Calculated properties

[PBE] CdCu3Ge4O8 [Pm]: mean distance from the Cu site to its first shell of neighbours = 2.169 Å